First-principles data

Ni(CH2CHCH2)2/NiSi2(111) (Si-terminated); rev-vdW-DF2; d(Ni_ads–Si_surf), shortest: 2.32 angstrom; d_min(Ni_ads-Ni_surf): 2.54 angstrom; d(C_ads–Si_surf), shortest: 1.92 angstrom; longest Ni-C bond length in the adsorbate: 2.23 angstrom; r_max(C–C), adsorbate-internal bonds: 1.50 angstrom
Ni(CH3C(O)CHC(CH2)O)(acac) adsorbed on Ni/Si-terminated NiSi(111), acac: acetylacetonate; rev-vdW-DF2 (remark: close to its periodic image, so may depend on the cell's size); d(Ni_ads–Si_surf), shortest: 2.26 angstrom; d_min(Ni_ads-Ni_surf): 2.70 angstrom; d(C_ads–Si_surf), shortest: 1.95 angstrom; d(C_ads–Ni_surf), shortest: 2.13 angstrom; d(O_ads–Si_surf), shortest: 1.69 angstrom; r_max(C–C), adsorbate-internal bonds: 1.53 angstrom
Ni(PF3) adsorbed on Ni-terminated δ-Ni2Si(100) (axes b < a < c); rev-vdW-DF2; d(Ni_ads–Si_surf), shortest: 2.34 angstrom; d_min(Ni_ads-Ni_surf): 2.39 angstrom; d(Ni–P) in the adsorbate: 2.07 angstrom; d(F–P) in the adsorbate: 1.58 angstrom